At the r2SCAN meta-GGA level, the DyFe2SiC(112) surface in Cmcm shows a γ_surf of 1.79 J m-2.

At the r2SCAN meta-GGA level, Ti5In2 in P21/m shows a calculated density of 6.03 g/cc, a decomposition energy ΔEd (compound minus competing phases) of 12 meV atom⁻¹, a cohesion energy of 4.23 eV atom⁻¹ and a density of states at the Fermi level of 0.50 per eV per atom.